Simulation summary

PET-OMat-S (machine-learned potential) run on Mn2CuGa (No. 216) finished: E_f = 0.02 eV per atom
PET-OMat-S (machine-learned potential) run on Ba2Cu2Cr2TeS5 (Pm) finished: E_f = -0.94 eV per atom
r2SCAN run on Hg2CdSeTe2 (No. 156) finished: E_f = -0.35 eV per atom
r2SCAN+rVV10 run on Sc2STe2 (No. 166) finished: E_f = -1.63 eV per atom
r2SCAN run on Ni7PtAl4 (No. 6) finished: E_f = -0.55 eV per atom
PET-MAD-S 1.6 (machine-learned potential) run on Au2MgSiSeTe3 (No. 1) finished: E_f = -0.29 eV per atom
PBEsol run on TaMoCo5Cu (No. 123) finished: E_f = -0.10 eV per atom
optB88-vdW run on Ni5PbAs (No. 123) (remark: doubtful: it includes the strain energy of another functional's geometry) finished: E_f = -0.01 eV per atom
HSE06 run on AuPdNiGa (No. 47) (remark: doubtful: it includes the strain energy of another functional's geometry) finished: E_f = -0.37 eV per atom
HSE06 run on HfTaNbWSi2 (No. 40) (remark: doubtful: it includes the strain energy of another functional's geometry) finished: E_f = -0.55 eV per atom
PBEsol run on AcFeO6Cl (P312) finished: E_f = -1.21 eV per atom
rVV10 run on C4H11NO2Te (No. 31) finished: E_f = -0.25 eV per atom